DFT results

WCoNi2(100) surface [I4/mmm, no. 139], d_slab = 7.0 Å / DFT-PBEsol / average distance from each atom to its closest neighbor: 2.400 angstrom / slab thickness between the outermost nuclei: 5.183 angstrom / smallest interatomic separation: 2.351 angstrom
IrPt3Ni3 [R-3, no. 148] / DFT (LDA) / DOS within ~0.4 eV of EF: 1.646 states/eV per atom / spin polarisation in the vicinity of the Fermi level: -16.02 % / max. atomic spin moment ms: 0.432 Bohr magnetons
Mg2ZrRh [P4mm], (110) surface, 6.9 Å film / rMS-RPBEl / DOS within ~0.2 eV of EF: 0.703 states/eV per atom
Sr2TiGaO6 [Fm-3m] / DFT (r2SCAN) / length of lattice vector a: 7.811 angstrom
Ba2Mg6Sn3(10-10) surface [P-62m, no. 189], d_slab = 7.6 Å / hybrid DFT (HSE06) / work function Φ: 3.11 eV
TaIrSi [Pnma, no. 62], neutral Ta antisite on the Ir site, supercell size: 24 atoms / r2SCAN+SOC / DOS within ~0.4 eV of EF: 0.378 states/eV per atom
YPd9In2 [P4/mmm, no. 123], neutral Pd antisite on the In site, supercell size: 24 atoms / r2SCAN+SOC / DOS within ~0.4 eV of EF: 0.782 states/eV per atom
In5Sn2(001) surface [C2/m, no. 12], d_slab = 7.4 Å / PET-OMAD-S (machine-learned potential) / surface formation energy: 0.42 J/m^2
NbIrNiZn [I-4m2, no. 119], substitutional Co impurity at the Ni site, substitution level 1/8 / hybrid DFT (HSE06) (remark: doubtful: it includes the strain energy of another functional's geometry) / energy of substitution: 0.64 eV
B20 PdAl, substitutional Hf impurity at the Pd site, substitution level 1/16 / DFT (r2SCAN) / DOS within ~0.4 eV of EF: 0.239 states/eV per atom
Zr3V2C5 [C2/m, no. 12], substitutional N impurity at the C site (next to 3 V and 3 Zr), substitution level 1/15 / optB88-vdW / DOS within ~0.4 eV of EF: 0.387 states/eV per atom
MgZr3Pt2PdIn2 [Cm, no. 8] / EV93 / DOS within ~0.4 eV of EF: 0.530 states/eV per atom